Mg<sub>2</sub>CdZnO<sub>4</sub> [P-4m2]
functional: BLYP
volume: 13.7 Å³/atom

BaInSi2Ge [Imm2], on the lattice of BaInGa2Ge
functional: r2SCAN
calculated band gap: 0.00 eV